DFT results

B2 YIr (Pm-3m) | DFT (PBE) | density 11.56 g/cc | formation energy with respect to competing phases 2 meV atom⁻¹ | crystal binding energy relative to isolated atoms 6.55 eV/atom | DOS at the Fermi level 0.46 per eV per atom
Li7MgN3 (R-3m) | DFT (r2SCAN) | density 1.94 g/cc | formation energy with respect to competing phases 20 meV atom⁻¹ | crystal binding energy relative to isolated atoms 2.98 eV/atom
MgV2O6 (C2) | DFT (r2SCAN) | density 1.83 g/cc | crystal binding energy relative to isolated atoms 5.72 eV/atom
MgTiO2(OH)2 (P2_1/c) | r2SCAN+D3 | density 3.53 g/cc | formation energy with respect to competing phases 18 meV atom⁻¹
PbI2 (P63/mmc) | DFT (r2SCAN) | density 5.74 g/cc | crystal binding energy relative to isolated atoms 2.46 eV/atom; vs measured: PbI2 (P-3m1): cohesive energy = 139.7 kcal/mol; PbI2 (hexagonal, P-3m1): density = 6160 kg/m³ (298 K)
BaSr(O2)2 (P4/mmm) | r2SCAN+rVV10 | density 5.28 g/cc | formation energy with respect to competing phases 35 meV atom⁻¹ | crystal binding energy relative to isolated atoms 4.72 eV/atom
NaInF4 (P2_1/c) | DFT (r2SCAN) | density 4.12 g/cc | crystal binding energy relative to isolated atoms 4.06 eV/atom
YbF2 (Fm-3m) | DFT (r2SCAN) | density 8.22 g/cc | formation energy with respect to competing phases -358 meV atom⁻¹ | crystal binding energy relative to isolated atoms 5.29 eV/atom; vs measured: density = 7.985 g/cm³ (293 K)